Simulation summary

- fluorosilicate glass (SiOF) with 7 atomic percent fluorine (model composition Si36F8O68), reaction Si-O + HBr → Si-Br + H-O of one molecule with one Si-O bond, one bond picked for low TS energy, r = 1.62 Å, attacked Si coordination: 1 F + 3 O, leaving O coordination: 2 Si, angle at leaving atom: 133°: PBE0-D3(BJ) on r2SCAN+rVV10 geometries (remark: barely checked against measurements; the glass is a bond-switching model; probably about 0.2 eV too low, to judge by coupled cluster on molecules) transition-state energy (relative to the free gas and the empty glass) 0.99 eV, activation barrier (from the molecule's lowest state beside the bond) 1.36 eV
- reaction tmm* → CH2C(CH)CH2* + H* on Al/Ru-terminated RuAl(110), tmm: trimethylenemethane: optB88-vdW//rev-vdW-DF2 (remark: not checked against measurements) reaction energy (each species adsorbed separately) 0.09 eV
- C-type yttrium(III) oxide, Al-Si pair (Al_Y–Si_Y), S = 1/2 center of charge 0 and roughly C1 symmetry, on one Y site coordinated by 6 O at 2.28 Å on average and another by 6 O at 2.28 Å on average: DD-PBE0 on HSE06 geometries (remark: this charge is never the stable one) net spin on all the Al atoms 0.00 electrons, net spin on all the O atoms 0.38 electrons, net spin on all the Si atoms 0.01 electrons, net spin on all the Y atoms 0.62 electrons
- wurtzite AlN alloyed with Y at 8.33% of the cation sites, biaxially strained (-1%) (0001) film, single Al44Y4N48 SQS, coherent polarization reversal through the layered hexagonal phase: HSE06 on r2SCAN+rVV10 geometries (remark: not checked against measurements) switching barrier 476.9 meV per formula unit
- (10-10) surface of β-Si3N4 terminated by NH2 (4.5 nm⁻²) and NH (4.5 nm⁻²), etch step (*N)2Si(OH)2 + H2O(g) + H2O(g) → (*N)Si(OH)3 + *NH + H2O(g) (H2O breaking the Si-N back bond, with a second H2O as the proton's relay; once the site has reacted with 1 H2O), 1.32 nm² surface cell: r2SCAN+rVV10 (remark: not checked against measurements; a better way to the gas may need less) desorption energy of the gaseous product 0.50 eV
- amorphous phase of In-Ga-Zn-O with 1:4:1 cation stoichiometry, Ga atom (bonded to 4 O; 3.89 Å from the defect) at interstitial H (charge -1; as a hydroxyl; nearest metals Ga at 2.5 Å, Ga at 2.7 Å, In at 2.7 Å, In at 2.7 Å and Zn at 2.8 Å): LAK on r2SCAN geometries (remark: such values missed their lab check; a learned potential made the glass; metals trap two of the electrons, and in HSE06 such forms are almost never as stable as charge +1; includes a lasting rearrangement of the glass) quadrupole coupling C_Q of ⁷¹Ga 14.9 MHz
- Zn/Ge co-substituted wurtzite AlN with cation-site fractions of 4.17% Zn and 4.17% Ge, no applied stress, one quasirandom Al44Zn2Ge2N48 supercell, lowest-energy route found for polarity inversion of 48 f.u., path unconstrained: DFT (r2SCAN) (remark: not checked against measurements) switching barrier 90.3 meV per formula unit
- reaction Rh(CH2CHCH2)(CO)2* → Rh(CH2CCH2)(CO)2* + H* on Si-terminated MnP-type RhSi(011) (axes b < a < c) precovered with 7.6 CH3 per nm², surface cell area 1.58 nm²: rev-vdW-DF2 (remark: the barrier may be far too high, as the path may not begin at the reactant's lowest pose; the layer rearranges into a higher form than its reference, and a lower one may exist; the search may have missed a lower arrangement of the layer; the barrier may be too low, as DFT didn't follow the whole path) C-H distance in the transition state (breaking bond) 1.43 Å, magnitude of the transition state's imaginary frequency (rigid slab) 834 cm-1, net Bader charge on the adsorbate in the transition state -1.08 e, zero-point correction to the forward barrier -0.21 eV
- LaAlO3 in non-crystalline form, reaction Al-O + H2O → Al-OH + H-O of one molecule with one Al-O bond, at one 1.76 Å bond picked for a low transition state and for a low product, with the attacked Al bonded to 4 O, and the leaving O to 2 Al and 1 La at angles of 95° and 121° to the bond: r2SCAN+rVV10 (remark: a learned potential made the glass; other bonds change too; the energy may include a settling of the glass) zero-point correction to the energy of the molecule beside the bond before it reacts (relative to the free gas and the empty glass) 0.09 eV
- intermediate in the insertion channel leading to Al(GeH2F)F2 in the gas-phase AlF3 + GeH2 reaction, singlet, with both the reactant and the product bonds: ωB97M-V//ωB97X-D3(BJ) (remark: not checked against measurements) enthalpy at 298 K relative to the separated reactants -113.6 kJ/mol
- the reaction Ti(C6H6)2(g) + 2 SiH3N(CH3)2(g) → TiSi2(s) + C6H6(g) + 2 CH3NCH2(g) + 3 C2H2(g) + 4 H2(g): optB88-vdW//rev-vdW-DF2 (remark: this method missed its lab check, putting depositions too far uphill) electronic reaction energy 8.30 eV, reaction free energy with each gas at 1 bar (200 °C) 2.91 eV, reaction free energy with each gas at 1 bar (300 °C) 1.94 eV, reaction free energy with each gas at 1 bar (400 °C) 0.96 eV
- amorphous phase of In-Ga-Zn-O with 1:3:6 cation stoichiometry, O atom (neighbours Zn at 1.87 Å (which has 4 O), Zn at 1.90 Å (4 O), Zn at 1.93 Å (4 O); 2.41 Å from the defect) at an O vacancy holding one H (charge +1; as H on metal; the missing O was bonded to 1 Ga and 3 Zn; nearest metals Zn at 1.7 Å, Zn at 2.1 Å, Ga at 2.7 Å, Zn at 2.7 Å and Ga at 3.5 Å): LAK on r2SCAN geometries (remark: such values missed their lab check; a learned potential made the glass) quadrupole coupling C_Q of ¹⁷O 2.54 MHz, field-gradient asymmetry η 0.42
- amorphous Ga-Zn oxide (Ga:Zn = 1:1), Ga atom (bonded to 5 O; 3.78 Å from the defect) at an O vacancy with one H 2.2 Å away (charge -1; as H on metal; the missing O was bonded to 1 Ga and 3 Zn; the metals nearest to the vacant site are Zn at 1.5 Å, Zn at 1.9 Å, Zn at 2.1 Å, Ga at 2.3 Å and Ga at 3.4 Å): LAK on r2SCAN geometries (remark: such values missed their lab check; a learned potential made the glass; the structure isn't a minimum in HSE06; metals trap two of the electrons) quadrupole coupling C_Q of ⁷¹Ga -20.9 MHz
- a shorted capacitor of wurtzite ZnO (0001) between W-ended WN(0001) electrodes, 8 cation planes thick, NiAs-type WN strained to fit the film, single domain: RPBE on r2SCAN+rVV10 geometries (remark: the same calculation in HSE06 missed its lab check; an interface reacted; carriers spilled into the film in r2SCAN+rVV10, so barriers and fields reflect a pinned band edge, not the interface) electron barrier (interface that the polarization points away from) 0.11 eV, electron barrier (interface that the polarization points toward) -1.35 eV, hole barrier (interface that the polarization points away from) 0.81 eV, hole barrier (interface that the polarization points toward) 2.27 eV
- gas-phase abstraction Mo((CH3)3CN)2Cl2 + CH3 → Mo((CH3)3CN)2Cl + CH3Cl: ωB97M-V//ωB97X-D3(BJ) Eckart tunneling factor at the highest transition state (100 °C) 1.6, Eckart tunneling factor at the highest transition state (200 °C) 1.3, Eckart tunneling factor at the highest transition state (300 °C) 1.2, Eckart tunneling factor at the highest transition state (400 °C) 1.2
- decomposition of surface-bound HCHO to surface-bound CH2 and O on Ru(0001) with 2.9 coadsorbed CH2CHCH2 per nm², surface cell area 1.02 nm²: rev-vdW-DF2 (remark: not checked against measurements) reaction energy (each species adsorbed separately) -1.01 eV
- bare, unpassivated (10-10) AlN, reacted AlEt3 (split into C4H10Al (on Al and N) and C2H5 (on Al)), coverage 1.08 × 10¹⁴ cm⁻²: r2SCAN on r2SCAN+rVV10 geometries (remark: other products may be lower) shift of the vacuum level by the adsorbate (relative to the adsorbate-free surface) -0.62 eV
- Al(N(CH3)2)2(Me-amd) adsorbed on Al-terminated NiAl(100), Me-amd: N,N'-dimethylacetamidinate: detailed balance with unit sticking on rev-vdW-DF2 (remark: this method missed its lab check on binding energies) log10 of the desorption rate constant in s⁻¹ (200 °C) -19.2, log10 of the desorption rate constant in s⁻¹ (300 °C) -11.8, log10 of the desorption rate constant in s⁻¹ (400 °C) -6.6
- bare rutile TiO2(110), adsorbed product of the step TiCl4 → TiCl3* + Cl*, coverage 0.87 per nm²: r2SCAN on r2SCAN+rVV10 geometries (remark: the product may have lower forms) shift of the vacuum level by the adsorbate (relative to the adsorbate-free surface) 0.44 eV
- α-aluminium oxide (space group R-3c, no. 167), La-vacancy pair (La_Al–V_O), M_tot = 1 μ_B at q = +3, M_tot = 0 μ_B at q = +2: hybrid DFT (HSE06) (remark: such values missed their lab check) effective phonon energy (charge +3, along the +3/+2 configuration coordinate) 56 meV, relaxation energy (charge +2, from the geometry of charge +3) 1.55 eV, Huang Rhys factor (charge +2, from the geometry of charge +3) 22, effective phonon energy (charge +2, along the +3/+2 configuration coordinate) 63 meV, emission width at 0 K (electron capture at charge +3) 0.80 eV
- Pd2Si (space group P-62m), Fe2P-type structure, in tension along [10-10], other stresses relaxed: DFT (PBEsol) true tensile stress (at 1% tensile strain) 1.15 GPa, true tensile stress (at 2.5% tensile strain) 2.83 GPa
- diamond-cubic germanium, substitutional Co (Co_Ge), charge-neutral, 1 unpaired spin: PBEsol (partly with r2SCAN force constants) + T-matrix and Boltzmann transport (remark: the same calculation in r2SCAN missed its lab check; leaves out scattering by the defect's spin or reorientation; from a small supercell, whose images affect the defect strongly; the host's gap nearly or wholly closes in this functional; sensitive to a small gap between the defect's levels) lattice thermal conductivity at 300 K (1e17 defects/cm³) 49.8 W/(m K), lattice thermal conductivity at 300 K (1e18 defects/cm³) 49.2 W/(m K), lattice thermal conductivity at 300 K (1e19 defects/cm³) 44.6 W/(m K), lattice thermal conductivity at 300 K (1e20 defects/cm³) 29.5 W/(m K), lattice thermal conductivity at 300 K (1e21 defects/cm³) 13.1 W/(m K)
- Mn substituting for Al at the coincidence interface of Al3Sc(111) with Si-terminated 3C-SiC(111), one solute atom per 1.16 nm², matched at 4:13 surface cells, rotated by 13.9°, SiC strained by 4.1% and 4.1%: DFT (PBEsol) (remark: not checked against measurements; an idealized interface, with no sites tried inside the SiC) segregation energy from a substitutional site in bulk Al3Sc (negative if bound) (most stable site) -0.26 eV
- chlorinated monoclinic HfO2(-111), with 9.2 Cl per nm², reaction Hf* + 4 Cl* + NH3(g) → Hf vacancy + HfCl3(NH2)(g) + HCl(g) at a top Hf atom (originally bonded to 4 O and 3 Cl), 1.31 nm² cell: r2SCAN+rVV10 (remark: this method missed its lab check on which materials etch; includes the strain of a crowded layer; may include a rearrangement of the surface) overall reaction energy per atom removed 2.43 eV
- NiSi (nickel monosilicide) (space group Pnma, no. 62), freestanding 1.28-nm-thick (100)-oriented thin film, 20-atomic-layer slab, both surfaces Si-terminated, unrelaxed spacing of 0.87 Å to the subsurface Ni layer, ordered Cl adlayer (5.4 atoms/nm²) on the top surface, T = 300 K, transport along [010]: PBEsol on rescaled r2SCAN geometries (remark: not checked against measurements) ballistic conductance per width (Fermi level shifted by -0.2 eV) 8.96 G₀/nm, ballistic conductance per width (Fermi level shifted by -0.1 eV) 8.58 G₀/nm, ballistic conductance per width (Fermi level shifted by +0.1 eV) 8.48 G₀/nm, ballistic conductance per width (Fermi level shifted by +0.2 eV) 8.37 G₀/nm
- α-cristobalite SiO2(101) slab with 4.9 single Si–OH groups per square nanometer of surface, reaction O-H* + Si(OEt)4 + H2O → O-Si(OEt)3* + EtOH + H2O (first ligand exchange), 1.63 nm² supercell: r2SCAN+rVV10 highest occupied level of the slab (before the step, relative to vacuum) -8.31 eV, lowest unoccupied level of the slab (before the step, relative to vacuum) -1.60 eV, change in the cell's outward dipole (at the transition state, from the surface before the step) 0.75 e Å
- zircon (ZrSiO4), Ni dopant on a Si site (Ni_Si): DD-RSH-CAM (remark: this method missed its lab check on levels) emission width at 300 K (hole capture at charge -2) 0.79 eV
- cubic diamond (carbon), native C interstitial (C_i), M_tot = 1 μ_B at q = +1, M_tot = 0 μ_B at q = 0: hybrid DFT (HSE06) (remark: the spin is unsure; may be a broken-symmetry spin state; such values missed their lab check) relaxation energy (charge +1, from the geometry of charge 0) 0.23 eV, Huang Rhys factor (charge +1, from the geometry of charge 0) 2.8, effective phonon energy (charge +1, along the +1/0 configuration coordinate) 82 meV, relaxation energy (charge 0, from the geometry of charge +1) 0.16 eV, Huang Rhys factor (charge 0, from the geometry of charge +1) 2.3, effective phonon energy (charge 0, along the +1/0 configuration coordinate) 71 meV
- am-Ga2O3, O atom (bonded to 3 Ga; 3.22 Å from the defect) at an O vacancy holding one H (charge -1; as H on metal; the missing O was bonded to 3 Ga; nearest metals Ga at 1.7 Å, Ga at 1.7 Å, Ga at 2.0 Å, Ga at 3.3 Å and Ga at 3.3 Å): HSE06 on r2SCAN geometries (remark: such values missed their lab check; a learned potential made the glass; metals trap two of the electrons) quadrupole coupling C_Q of ¹⁷O 4.17 MHz
- the aqueous reaction Si(NH2)3(OSiF3) + H3PO4 → Si(OH)(NH2)3 + SiF3(OP(O)(OH)2), undissociated molecules at 1 mol/L in pure water, no explicit solvent: r2SCAN-D4/SMD//B3LYP-D4 (remark: checked against only a few measurements) Gibbs energy of reaction at 25 °C 34.4 kJ/mol
- cubic BN (F-43m) doped with Be on 6.25% of the B sites (5.3×10²¹ cm⁻³), non-SOC calculation, ordered array of neutral impurities, host at its undoped r2SCAN lattice constants: LAK on r2SCAN geometries (remark: not checked against measurements) number of free holes per dopant 1
- wet-etch reaction in which aqueous OH⁻ breaks the Si-Si bond of silicon modeled as a Si(SiH3)2(OH)-SiH3 cluster, microsolvated by 6 extra waters, 1 mol/L etchant, associative route: PBE0-D3(BJ)/SMD//B3LYP-D4 (remark: this method missed its lab check; the change with temperature is unreliable) log10 of the Eyring rate per bond in s⁻¹ (80 °C, 1 mol/L of etchant) 4.6